DFT results

O at an interstitial site in low-density amorphous InGaZnO4, ρ = 5.24 g cm⁻³, at a site where it rests at charge 0 as a peroxide ion, with O bonded to Ga at 1.86 Å, In at 2.18 Å, and O bonded to Zn at 2.02 Å, In at 2.18 Å; HISS (remark: a learned potential made the glass; not checked against measurements, and a related check on crystals missed; a single hole may be bound too weakly; one site in one model); charge-state transition level (0/-) under the CBM: 0.87 eV; charge-state transition level (-/2-) under the CBM: 1.60 eV; charge-state transition level (0/-) referenced to the VBM: 2.49 eV; charge-state transition level (-/2-) referenced to the VBM: 1.75 eV